compound, symmetry, functional, computed absorption onset relative to the band gap [eV], absorption threshold for vertical transitions at α = 10 μm⁻¹ [eV], 589 nm absorption coefficient due to k-conserving transitions [per μm], ideal solar cell efficiency for a 0.5 μm thick absorber with direct absorption only [%]
orthorhombic Ba2MgBi2, Ibam, r²SCAN shifted to the HSE06 gap with spin–orbit coupling, 0.38, 1.53, 26, 14.8
triclinic Na2CuRhF8, P-1, r²SCAN shifted to the HSE06 gap, 0.00, 4.58, 0.00, 8.1
Ti3O(PO4)3, P21/m, r²SCAN+U shifted to the HSE06 gap, 0.36, 4.44, 0.28, 9.7
monoclinic Y4N2Se2S, C2/m, r²SCAN shifted to the HSE06 gap, 0.68, 3.68, 0.00, 5.5